1. ordered Mg0.25Zn0.75SiN2 (P1, #1): DFT (PBE) (remark: doubtful: it includes the strain energy of another functional's geometry) energy of mixing ΔE_mix (reference states: ZnSiN2 and MgSiN2, both in space group Pna21) 0.042 meV per atom